Simulation summary

Q: What does DFT-PBEsol give for the KBaGa(0001) surface [P-3m1, No. 164]?
A: The work function Φ is 2.25 eV.

Task: estimate the r2SCAN+rVV10 result for the Ca3Ni2Sn7(151) surface [Cmmm, No. 65] (spin-restricted).
Answer: work function Φ 3.95 eV

Task: estimate the DFT (r2SCAN) result for the La2Pd6H(111) surface [Fm-3m, No. 225].
Answer: work function Φ 3.86 eV

Q: What does DFT (r2SCAN) give for the Zr2Te3(001) surface [C2/m, No. 12]?
A: The work function Φ is 3.65 eV.